compound & system & method & bond length from Ru to the ligand's amine N [Å] & bond length from Ru to hydroxide [Å] & bond length from Ru to water [Å] \\
\hline
aqueous [Ru(C2H8N2)2(OH)(H2O)]²⁺ & octahedral, doublet, ligand bound by 4 amine N; ligand, in any protonation state: ethylenediamine & B3LYP-D4/C-PCM with no outer waters & 2.124 & 1.939 & 2.126 \\